Calculated properties

Task: estimate the r2SCAN with semicore states result for an O atom (bonded to 2 In and 2 Zn at 2.05 to 2.23 Å) in underdense amorphous InGaZnO4 of density 5.24 g/cm³ (sample 7, generated by quenching, no defect introduced) (remark: such values missed their lab check; a learned potential made the glass).
Answer: C_Q(¹⁷O) 6.05 MHz